First-principles data

[rev-vdW-DF2//r2SCAN+rVV10] clean ruthenium (0001) surface, reaction Ru(tmm)(CO)3 → C7H5O3Ru* + H* (by C-H scission; Ru(tmm)(CO)3 = tricarbonyl(trimethylenemethane)ruthenium) at a full inhibitor layer of butylsilane (bound by SiH3(nBu) → SiC4H10* + H2; 6.3 per nm²), less one molecule per cell,, simulation cell cross-section 1.57 nm² (remark: not checked against measurements; from a constrained structure, not a true saddle; the inhibitors move aside, over an unknown barrier; the reference layer relaxed to a lower form): ΔE‡ relative to the separated reactants = 4.65 eV, barrier height measured from the adsorbed state = 5.03 eV, change in transition-state energy due to the inhibitor (inhibited − uninhibited, most favorable site on each) = 7.69 eV
[rev-vdW-DF2//r2SCAN+rVV10] clean platinum (111) surface, reaction Hf(NMe2)4 → Hf(NMe2)3* + NMe2* (Hf(NMe2)4 = tetrakis(dimethylamido)hafnium) at a full inhibitor layer of butylphosphonic acid (bound by BuPO3H2 → PC4H10O3* + ½ H2; 4.8 per nm²), simulation cell cross-section 1.67 nm² (remark: not checked against measurements; a surface atom is drawn up, over an unknown barrier; from a constrained structure, not a true saddle; the inhibitors move aside, over an unknown barrier): ΔE‡ relative to the separated reactants = 2.64 eV, barrier height measured from the adsorbed state = 3.66 eV, change in transition-state energy due to the inhibitor (inhibited − uninhibited, most favorable site on each) = 5.20 eV
[rev-vdW-DF2//r2SCAN+rVV10] clean copper (111) surface, reaction Ru(tmm)(CO)3 → Ru(tmm)(CO)2* + CO* (Ru(tmm)(CO)3 = tricarbonyl(trimethylenemethane)ruthenium) at a full inhibitor layer of octylphosphonic acid (bound by OctPO3H2 → PC8H18O3* + ½ H2; 5.4 per nm²), simulation cell cross-section 1.48 nm² (remark: not checked against measurements; a surface atom is drawn up, over an unknown barrier; from a constrained structure, not a true saddle; the inhibitors move aside, over an unknown barrier): ΔE‡ relative to the separated reactants = 6.50 eV, barrier height measured from the adsorbed state = 6.78 eV, change in transition-state energy due to the inhibitor (inhibited − uninhibited, most favorable site on each) = 6.55 eV
[ωB97M-V//r2SCAN+rVV10] amorphous Al₂O₃ surface bearing 7.2 OH groups per nm², reaction O-H* + MoO2Cl2 → O-MoO2Cl* + HCl at a full inhibitor layer of pinacolborane (bound by HBpin + H* → BC6H12O2* + H2; 2.7 per nm²), less one molecule per cell,, simulation cell cross-section 1.11 nm² (remark: not checked against measurements; one patch of a glass that a learned potential made; the slab has a lower form): ΔE‡ relative to the separated reactants = -0.49 eV, barrier height measured from the adsorbed state = 1.09 eV
[rev-vdW-DF2//r2SCAN+rVV10] amorphous SiO₂ surface bearing 4.1 OH groups per nm², reaction O-H* + Mo(MeCp)(CO)2(NO) → O-Mo(CO)2(NO)* + MeCpH (Mo(MeCp)(CO)2(NO) = dicarbonyl(methylcyclopentadienyl)(nitrosyl)molybdenum) at a full inhibitor layer of acetic acid (bound by AcOH + OH* → C2H3O2* + H2O; 3.4 per nm²), simulation cell cross-section 1.45 nm² (remark: not checked against measurements; one patch of a glass that a learned potential made; the slab has a lower form): ΔE‡ relative to the separated reactants = 1.92 eV, barrier height measured from the adsorbed state = 2.55 eV, change in transition-state energy due to the inhibitor (inhibited − uninhibited, most favorable site on each) = 1.14 eV, reaction energy from the separated reactants to the adsorbed products = 0.48 eV
[optB88-vdW//r2SCAN+rVV10] amorphous HfO2 with 6.7 OH per nm², reaction O-H* + InMe3 → O-InMe2* + CH4 (InMe3 = trimethylindium) at a full inhibitor layer of (dimethylamino)trimethylsilane (bound by SiMe3(NMe2) + H* → SiC3H9* + C2H7N; 2.5 per nm²), 1.19 nm² cell (remark: not checked against measurements; one patch of a glass that a learned potential made): ΔE‡ relative to the separated reactants = -0.16 eV, barrier height measured from the adsorbed state = 0.49 eV, change in transition-state energy due to the inhibitor (inhibited − uninhibited, most favorable site on each) = 0.58 eV, reaction energy from the separated reactants to the adsorbed products = -1.10 eV, overall energy change of reaction from isolated reactants to isolated products = -1.81 eV
[rev-vdW-DF2//r2SCAN+rVV10] bare cubic TaN(100), distorted, reaction [C5H4N]* + MoCl5 → Cl* + [C5H4N]MoCl4* at a full inhibitor layer of pyridine (bound by pyridine → C5H4N* + ½ H2; 5.2 per nm²), simulation cell cross-section 1.54 nm² (remark: not checked against measurements; a structure isn't fully relaxed; from a constrained structure, not a true saddle; the ideal slab's distortion is peculiar to this cell; the reference layer relaxed to a lower form): ΔE‡ relative to the separated reactants = 3.26 eV
[optB88-vdW//r2SCAN+rVV10] clean tungsten (110) surface, reaction Hf(NMe2)4 → C8H23HfN4* + H* (by C-H scission; Hf(NMe2)4 = tetrakis(dimethylamido)hafnium) at a full inhibitor layer of phenylphosphonic acid (bound by PhPO3H2 → PC6H6O3* + ½ H2; 2.0 per nm²), simulation cell cross-section 1.48 nm² (remark: not checked against measurements; an unconfirmed saddle; other bonds change too; the true top may be higher): ΔE‡ relative to the separated reactants = -0.99 eV, change in transition-state energy due to the inhibitor (inhibited − uninhibited, most favorable site on each) = 1.93 eV
[r2SCAN+rVV10] clean TiN (100) facet, reaction [C4H9S]* + TiBr4 → Br* + [C4H9S]TiBr3 at a full inhibitor layer of butanethiol (bound by BuSH → C4H9S* + ½ H2; 5.6 per nm²), simulation cell cross-section 1.78 nm² (remark: not checked against measurements; a higher saddle may lie on the way; from a constrained structure, not a true saddle; the reference layer relaxed to a lower form; the top may be a constrained point on the way into the layer): ΔE‡ relative to the separated reactants = 2.31 eV
[optB88-vdW//r2SCAN+rVV10] clean molybdenum (110) surface, reaction Mo(CO)6 → Mo(CO)5* + CO* at a full inhibitor layer of hexanethiol (bound by HexSH → C6H13S* + ½ H2; 5.9 per nm²), simulation cell cross-section 1.54 nm² (remark: not checked against measurements; a structure isn't fully relaxed; the inhibitors move aside, over an unknown barrier; the top may be a constrained point on the way into the layer): ΔE‡ relative to the separated reactants = 4.83 eV, change in transition-state energy due to the inhibitor (inhibited − uninhibited, most favorable site on each) = 9.15 eV
[optB88-vdW//r2SCAN+rVV10] clean cobalt (0001) surface, reaction [C6H5N]H* + CoCp(CO)2 → [C6H5N]Co(CO)2* + CpH (CoCp(CO)2 = dicarbonyl(cyclopentadienyl)cobalt) at a full inhibitor layer of aniline (bound by aniline → C6H6N* + ½ H2; 2.0 per nm²), less one molecule per cell,, simulation cell cross-section 1.47 nm² (remark: not checked against measurements; other bonds change too): ΔE‡ relative to the separated reactants = -1.49 eV, barrier height measured from the adsorbed state = 1.18 eV, reaction energy from the separated reactants to the adsorbed products = -2.40 eV
[r2SCAN+rVV10] Si(100)-2×1 fully covered by H–Si–Si–NH₂ dimers with the same orientation along the row, reaction Si-H* + Ru(EtCp)2 → Si-Ru(EtCp)* + EtCpH (Ru(EtCp)2 = bis(ethylcyclopentadienyl)ruthenium) at a full inhibitor layer of butanethiol (bound by BuSH + NH2* → C4H9S* + NH3; 3.4 per nm²), less one molecule per cell,, simulation cell cross-section 1.18 nm² (remark: not checked against measurements; a spectator ligand has slipped on or left its metal; an unconfirmed saddle): ΔE‡ relative to the separated reactants = 1.29 eV
[rev-vdW-DF2//r2SCAN+rVV10] Mo native oxide, modeled as a-MoO₃ with 4.1 OH/nm², reaction O-H* + Ru(tmm)(CO)3 → O-Ru(CO)3(tmm·H)* (Ru(tmm)(CO)3 = tricarbonyl(trimethylenemethane)ruthenium) at a full inhibitor layer of butanethiol (bound by BuSH + OH* → C4H9S* + H2O; 4.1 per nm²), less one molecule per cell,, simulation cell cross-section 1.46 nm² (remark: not checked against measurements; from a constrained structure, not a true saddle; one patch of a glass that a learned potential made): ΔE‡ relative to the separated reactants = 1.14 eV, barrier height measured from the adsorbed state = 1.83 eV, change in transition-state energy due to the inhibitor (inhibited − uninhibited, most favorable site on each) = 0.95 eV
[r2SCAN+rVV10] disordered RuO2 layer on Ru(0001), with 3.8 OH per nm² (a model of ruthenium's native oxide), reaction [C4H9S]* + Ru(EtCp)2 → EtCp* + [C4H9S]Ru(EtCp) (Ru(EtCp)2 = bis(ethylcyclopentadienyl)ruthenium) at a full inhibitor layer of butanethiol (bound by BuSH + OH* → C4H9S* + H2O; 3.8 per nm²), less one molecule per cell,, 1.57 nm² cell (remark: not checked against measurements; from a constrained structure, not a true saddle; its electronic state is in doubt; one patch of a glass that a learned potential made; the reference layer relaxed to a lower form): ΔE‡ relative to the separated reactants = 2.07 eV
[r2SCAN+rVV10] clean iridium (111) surface, reaction Ru(EtCp)2 → Ru(EtCp)* + EtCp* (Ru(EtCp)2 = bis(ethylcyclopentadienyl)ruthenium) at a full inhibitor layer of (dimethylamino)trimethylsilane (bound by SiMe3(NMe2) → SiC5H14N* + ½ H2; 1.9 per nm²), less one molecule per cell,, simulation cell cross-section 1.59 nm² (remark: not checked against measurements; from a constrained structure, not a true saddle): ΔE‡ relative to the separated reactants = -1.19 eV, barrier height measured from the adsorbed state = 0.14 eV, change in transition-state energy due to the inhibitor (inhibited − uninhibited, most favorable site on each) = 1.21 eV